Simulation summary

| Crystal | Space group | Case | Method | Remark | Result |
|---|---|---|---|---|---|
| monoclinic HfO2 | - | Br hopping between interstitial positions, path: the lowest for long-range travel within one plane, charge +1 | DFT (PBEsol) | a rival form or path lies close; not checked against measurements | migration volume (positive if pressure raises the barrier) 3.1 Å³; slope of the migration barrier with tensile biaxial strain in the (001) plane -181 meV/%; slope of the migration barrier with tensile strain under uniaxial stress along [100] 6 meV/% |
| substitutional Mg on the Rh site 0.8 Å below the Si-terminated (011) surface of MnP-type RhSi | - | unit cell with b < a < c, Mg leaves the site during geometry optimization | r2SCAN+rVV10 on rescaled rev-vdW-DF2 geometries | the same calculation in rev-vdW-DF2 missed its lab check on pure metals | substitution energy (Mg taken from solid Mg, Rh returned to solid Rh) 1.24 eV; segregation energy (from the like site 3.3 Å deep, negative if this site is favored) -0.61 eV |
| amorphous In-Ga-Zn oxide (In:Ga:Zn = 1:1:2) | - | Zn atom (bonded to 4 O at 1.95 to 2.03 Å), defect-free, quenched sample 4 | HSE06 on r2SCAN geometries | such values missed their lab check; a learned potential made the glass | quadrupole coupling C_Q of ⁶⁷Zn 12.7 MHz |
| amorphous InGaZnO4 (cooled at 3 K/ps) | - | O atom (bonded to 1 In and 2 Ga; 3.15 Å from the defect) at an O vacancy holding one H (charge +1; as H on metal; the missing O was bonded to 3 In; nearest metals In at 1.9 Å, In at 2.2 Å, In at 2.3 Å, Ga at 2.9 Å and Ga at 3.5 Å) | r2SCAN meta-GGA | not checked against measurements; a learned potential made the glass; without the cell's charged background, about 0.2 eV higher per unit of positive charge; with the core hole its sign may differ | initial-state O 1s binding-energy shift (relative to its element's mean in the defect-free film) -0.28 eV; initial-state O 1s binding-energy shift (relative to the same atom without the defect) 0.29 eV |
| NiAs-type PtBi | P63/mmc | r2SCAN structure | r2SCAN + Boltzmann transport with a constant mean free path | not checked against measurements | transverse orbital magnetoresistance Δρ/ρ (averaged over three axes, with field times mean free path at 100 T nm) 1.2 %; transverse orbital magnetoresistance Δρ/ρ (averaged over three axes, with field times mean free path at 1000 T nm) 28 %; longitudinal orbital magnetoresistance Δρ/ρ (averaged over three axes, with field times mean free path at 100 T nm) 0.58 %; longitudinal orbital magnetoresistance Δρ/ρ (averaged over three axes, with field times mean free path at 1000 T nm) 13 % |
| amorphous InGaZnO_x (In/Ga/Zn molar ratio 2/2/1) | - | Ga atom (bonded to 5 O; 3.63 Å from the defect) at interstitial H (charge -1; as H on metal; nearest metals Ga at 1.7 Å, Zn at 1.7 Å, In at 3.0 Å, Ga at 3.0 Å and In at 3.2 Å) | LAK on r2SCAN geometries | such values missed their lab check; a learned potential made the glass; usually not the lowest form at this charge; includes a lasting rearrangement of the glass | quadrupole coupling C_Q of ⁷¹Ga 16.5 MHz |
| indium-doped wurtzite AlN (16.7% of cation sites) | - | film orientation (0001), -3% biaxial strain, single quasi-random Al40In8N48 supercell, mono-domain | DFT (PBEsol) | the same calculation in r2SCAN+rVV10 missed its lab check | piezoelectric constant d33,f of a clamped film (along its normal) 2.26 pm/V |
| amorphous InGaZnO_x (In/Ga/Zn molar ratio 1/3/2) | - | O atom (neighbours Ga at 1.94 Å (which has 4 O), Ga at 1.94 Å (4 O), Zn at 2.11 Å (4 O), In at 2.24 Å (5 O); 3.72 Å from the defect) at an O vacancy (charge +2; the missing O was bonded to 2 In, 1 Ga and 1 Zn; nearest metals Ga at 2.1 Å, In at 2.3 Å, Zn at 2.5 Å, In at 2.7 Å and Ga at 3.6 Å) | r2SCAN ΔSCF | not checked against measurements; a learned potential made the glass; includes a lasting rearrangement of the glass; without the cell's charged background, about 0.2 eV higher per unit of positive charge | core-level O 1s binding-energy shift (relative to its element's mean in the defect-free film) 0.82 eV |
| H-passivated Si(001)-(2×1) with rebonded SB step edges | - | reaction SiHCl(g) + H* → SiH2Cl* (insertion in a surface bond) at a surface Si atom that is rebonded to a step, A = 4.73 nm² per surface cell | rev-vdW-DF2//r2SCAN+rVV10 | not checked against measurements | adsorption energy before reaction (negative if bound) -1.06 eV; reaction energy (from the separated reactants to the product, at the best site found) -2.29 eV |
| CH2CO* + O* → CHCO* + OH* step on the (0001) surface of Co | - | - | harmonic transition-state theory on optB88-vdW//rev-vdW-DF2 | the same calculation in rev-vdW-DF2 missed its lab check on barriers | log10 of the forward rate constant in s⁻¹ (200 °C, per site at unit coverages) 2.8; log10 of the forward rate constant in s⁻¹ (300 °C, per site at unit coverages) 4.6; log10 of the forward rate constant in s⁻¹ (400 °C, per site at unit coverages) 5.9; log10 of the backward rate constant in s⁻¹ (300 °C, per site at unit coverages) 2.9 |
| the gas-phase dissociative electron attachment e⁻ + Zn(CH2SiMe3)Cl → Zn(CH2SiMe3) + Cl⁻ | - | - | r2SCAN-D4//ωB97X-D3(BJ) | not checked against measurements | thermochemical threshold energy at 0 K 1.07 eV |
| clean (100) surface of TiN | - | reaction H2 → H* + H* (on the surface's metal atoms), at a gas pressure of 10 Pa, in a 1.16 nm² simulation cell | transition-state theory on rev-vdW-DF2//r2SCAN+rVV10 | r2SCAN+rVV10 missed its lab check on barriers | Arrhenius activation energy of the reaction from the adsorbed state (250 °C) 1.15 eV; log10 of the rate constant of the reaction from the adsorbed state in s⁻¹ (250 °C) 1.1; log10 of the reverse rate constant in s⁻¹ (250 °C) 8.6; log10 of the reaction probability per collision (250 °C) -12.8 |